Computed values

orthorhombic ordered Al₀.₅In₀.₅P₀.₂₅As₀.₅Sb₀.₂₅ (space group Cmmm)
functional: PET-OMat-S (machine-learned potential)
remark: doubtful: the cell and its end members may not have kept one structure
In₄PAs₂Sb–Al₄PAs₂Sb mixing energy (Cmmm endmembers as reference): 71.06 meV/atom